Simulation summary

DFT-r2SCAN predicts that RuTiYO$_{6}$ (Pna2$_{1}$, #33) has a min ω$_{opt}$(Γ) of 88 cm^-1.